Computed values

Al$_{2}$Ga$_{6}$P$_{2}$Sb$_{5}$As in Cm | r2SCAN | formation energy: -0.29 eV/atom
C$_{9}$H$_{7}$N$_{3}$OS in P-1 | rVV10 | formation energy: -0.16 eV/atom
PdNb$_{2}$Se$_{6}$ in C2/m | r2SCAN+D3(BJ) | formation energy: -0.70 eV/atom
C6H7NTe3 in P21/m | r2SCAN+D3(BJ) | formation energy: 0.18 eV/atom